First-principles data

[DFT-r2SCAN] amorphous InGaZnO₄ cooled from the melt at 270 K/ps, O atom (bonded to 2 Ga and 1 Zn at 1.86 to 1.96 Å), defect-free, melt-quenched sample 1 (remark: such values missed their lab check; a learned potential made the glass): ¹⁷O QCC (C_Q) = 5.44 MHz, asymmetry ηQ of the quadrupole coupling tensor = 0.27